Calculated properties

Q: What does harmonic transition-state theory on rev-vdW-DF2 give for the reaction Rh(cod)(Cp)* → Rh(Cp)* + cod* on Rh(111) precovered with 1.3 (Cp) per nm² (1.57 nm² cell, cod: 1,5-cyclooctadiene) (remark: this method missed its lab check on clean surfaces' barriers; DFT didn't follow the whole path; may be too fast, as any rise to the separated fragments isn't counted)?
A: The decadic logarithm of the forward rate coefficient in s⁻¹ at 200 °C is -2.9, the decadic logarithm of the forward rate coefficient in s⁻¹ at 300 °C is 0.0, the decadic logarithm of the forward rate coefficient in s⁻¹ at 400 °C is 2.1 and the log10 of the unblocked reaction probability per gas-surface encounter at 300 °C (no blocking by the layer) is -7.4.